DFT results

formula; case; method; remark; result
bare Ru(0001); "reaction [C6H5S]* + HfCp(NMe2)3 → NMe2* + [C6H5S]Hf(C5H5)(NMe2)2* (HfCp(NMe2)3 = (cyclopentadienyl)tris(dimethylamido)hafnium) at a full inhibitor layer of benzenethiol (bound by PhSH → C6H5S* + ½ H2; 1.9 per nm²), 1.57 nm² cell, gas at 10 Pa"; transition-state theory on optB88-vdW//r2SCAN+rVV10; "not checked against measurements; an unconfirmed saddle; with estimated vibrations"; decadic logarithm of the rate coefficient in s⁻¹ for reaction out of the adsorbed state at 250 °C -11.5
monoclinic HfO2(-111) hydroxylated to 2.3 OH/nm² at terminal sites and 2.3 OH/nm² at bridging sites; "MoCl5 adsorbed on a full inhibitor layer of (dimethylamino)trimethylsilane (bound by SiMe3(NMe2) + H* → SiC3H9* + C2H7N; 3.1 per nm²), 1.31 nm² of surface per supercell"; r2SCAN+rVV10; -; "minimum Cl(molecule)–H(inhibitor) distance 2.91 angstrom; vertical position of the precursor's Mo atom relative to the topmost non-hydrogen atom of the unperturbed layer, positive above 2.6 angstrom; Bader net charge of the adsorbate -0.03 e"
bare TiN(100) slab; "reaction AlH3(NMe3) → AlH3* + NMe3* (AlH3(NMe3) = trihydrido(trimethylamine)aluminium) at a full inhibitor layer of butanethiol (bound by BuSH → C4H9S* + ½ H2; 5.6 per nm²), 1.78 nm² surface unit cell, gas-phase pressure of 10 Pa"; transition-state theory on r2SCAN+rVV10; "not checked against measurements; from a constrained structure, not a true saddle; the final products' energy is unknown; the inhibitors move aside, over an unknown barrier; the reference layer relaxed to a lower form; with estimated vibrations"; "log10(r_net / s⁻¹) per site at 150 °C, competing reactions neglected -50.8; log10(r_net / s⁻¹) per site at 250 °C, competing reactions neglected -41.1; log10(r_net / s⁻¹) per site at 350 °C, competing reactions neglected -34.4"
W (110), bare; "reaction Hf(NMe2)4 → Hf(NMe2)3* + NMe2* (Hf(NMe2)4 = tetrakis(dimethylamido)hafnium) at a full inhibitor layer of (tert-butyl)(dimethylamino)dimethylsilane (bound by SiMe2(tBu)(NMe2) → SiC8H20N* + ½ H2; 2.0 per nm²), 1.48 nm² of surface per supercell"; r2SCAN+rVV10; "not checked against measurements; a higher saddle may lie on the way; the inhibitors move aside, over an unknown barrier"; "ETS relative to the separated reactants 2.44 eV; activation barrier from the adsorbed state 3.19 eV; ΔE‡ shift of the TS level by the inhibitor (inhibited − uninhibited, best site on each) 6.03 eV"